DFT results

compound & symmetry & method & energy relative to the composition-weighted average of K2AgBr5 and K2AuBr5 in their I4mm forms [meV per atom] \\
\hline
K4AgAuBr10 & P4mm, No. 99 & DFT (PBEsol) & -0.636 \\